bare W(100), one impact of a neutral 8 eV He atom, incident along the normal, on a line that passes 0.90 Å from W at the top and 1.31 Å from W 1.5 Å below the top, slab at 0 K, at the moment of the greatest force on the projectile by r2SCAN+rVV10 on r2SCAN geometries (remark: not checked against measurements; one trajectory, not a mean) → PE vs. resting slab + distant projectile 5.74 eV